{"compound": "Pb3S2Te", "space_group": "C2/c", "method": "DFT (PBEsol)", "formation energy per atom [eV atom⁻¹]": -0.5}
{"compound": "C6H12As2O8", "space_group": "P-1", "method": "MS1", "remark": "doubtful: it includes the strain energy of another functional's geometry", "formation energy per atom [eV atom⁻¹]": -0.6}
{"compound": "Cd4Hg2SeTe5", "space_group": "Cm", "method": "MACE-MPA-0 (machine-learned potential)", "formation energy per atom [eV atom⁻¹]": -0.4}
{"compound": "Nb3VO8", "space_group": "Pmmm", "method": "DFT (PBEsol)", "remark": "doubtful", "formation energy per atom [eV atom⁻¹]": -2.6}
{"compound": "CsTlTcFCl5", "space_group": "P4mm", "method": "DFT (r2SCAN)", "formation energy per atom [eV atom⁻¹]": -1.5}
{"compound": "CuSnSb", "space_group": "P3m1", "method": "SevenNet-l3i5 (machine-learned potential)", "remark": "doubtful: it relaxed to a cell whose proportions differ from the given one's by over 8%", "formation energy per atom [eV atom⁻¹]": 0.1}
{"compound": "ordered Nb2MoSi1.5Ge0.5", "space_group": "Cm", "method": "PET-OMat-S (machine-learned potential)", "formation energy per atom [eV atom⁻¹]": -0.5}
{"compound": "Co2Fe2Mn", "space_group": "Fmm2", "method": "SevenNet-0 (machine-learned potential)", "remark": "doubtful: it relaxed to a cell whose proportions differ from the given one's by over 8%", "formation energy per atom [eV atom⁻¹]": -0.1}
{"compound": "Co2Si2Ti", "space_group": "I4/mmm", "method": "RPA@r2SCAN", "formation energy per atom [eV atom⁻¹]": -0.5}
{"compound": "Ga4MnPt5", "space_group": "P4/mmm", "method": "DFT (PBEsol)", "formation energy per atom [eV atom⁻¹]": -0.5}
{"compound": "Sc2VAsO8", "space_group": "Amm2", "method": "RPA@r2SCAN", "formation energy per atom [eV atom⁻¹]": -2.8}
{"compound": "NiV", "space_group": "P4/mmm", "method": "DFT (PBEsol)", "formation energy per atom [eV atom⁻¹]": -0.2}
{"compound": "ordered CaZr0.5Ti0.5O3", "space_group": "P4/mmm", "method": "DFT (PBEsol)", "formation energy per atom [eV atom⁻¹]": -3.2}
{"compound": "Sb5Te2", "space_group": "I4/mmm", "method": "r2SCAN+rVV10", "remark": "doubtful: it includes the strain energy of another functional's geometry", "formation energy per atom [eV atom⁻¹]": 0.2}
{"compound": "ordered Hf0.5Zr0.5SiO4", "space_group": "P-42m", "method": "RPA@r2SCAN", "formation energy per atom [eV atom⁻¹]": -2.8}
{"compound": "AsLiNa2Se4", "space_group": "I-4", "method": "hybrid DFT (HSE06)", "formation energy per atom [eV atom⁻¹]": -0.8}
{"compound": "BaHfPd2Sb2", "space_group": "P-3m1", "method": "WC", "remark": "doubtful: it includes the strain energy of another functional's geometry", "formation energy per atom [eV atom⁻¹]": -0.9}
{"compound": "CSn4", "space_group": "I4_1/amd", "method": "DFT (r2SCAN)", "formation energy per atom [eV atom⁻¹]": 0.6}
{"compound": "CoGeTi", "space_group": "Pnma", "method": "DFT (r2SCAN)", "formation energy per atom [eV atom⁻¹]": -0.6}
{"compound": "CrSe", "space_group": "P6_3/mmc", "method": "DFT (r2SCAN)", "formation energy per atom [eV atom⁻¹]": -0.7}
{"compound": "TaAlGe", "space_group": "Cmcm", "method": "DFT (LDA)", "remark": "doubtful: it includes the strain energy of another functional's geometry", "formation energy per atom [eV atom⁻¹]": -0.2}
{"compound": "La2Ga2In2O", "space_group": "I4/mmm", "method": "hybrid DFT (HSE06)", "formation energy per atom [eV atom⁻¹]": -0.9}
{"compound": "Ta2Ru4CoNi", "space_group": "P4/mmm", "method": "SevenNet-0 (machine-learned potential)", "formation energy per atom [eV atom⁻¹]": -0.2}
{"compound": "Al3As3B5P5", "space_group": "P3m1", "method": "TPSS", "remark": "doubtful: it includes the strain energy of another functional's geometry", "formation energy per atom [eV atom⁻¹]": -0.1}